Simulation summary

crystal	symmetry	system	theory	result
MgBeTe2	Pmn21	holes	HSE06 + SOC	peak relaxation-time-normalized power factor at 300 K with S at least 100 μV K⁻¹ in absolute value 3.9 ×10¹⁰ W/(m K² s)
Ba2 F6 O1 Ti1	No. 9	p-type conduction	r2SCAN + SOC	peak relaxation-time-normalized power factor at 300 K 15 ×10¹⁰ W/(m K² s); peak relaxation-time-normalized power factor at 600 K 13 ×10¹⁰ W/(m K² s); peak relaxation-time-normalized power factor at 900 K 11 ×10¹⁰ W/(m K² s)